Rb2Ca2US6 (C2/m) / r2SCAN+rVV10 / mean Bader effective charge QB of Rb 0.82 e / mean Bader effective charge QB of Ca 1.51 e / mean Bader effective charge QB of U 2.21 e / mean Bader effective charge QB of S -1.15 e
Ca2NiRh3Sn4 (P-4m2) / r2SCAN / mean Bader effective charge QB of Ca 1.45 e / mean Bader effective charge QB of Ni -0.40 e / mean Bader effective charge QB of Rh -1.09 e / mean Bader effective charge QB of Sn 0.19 e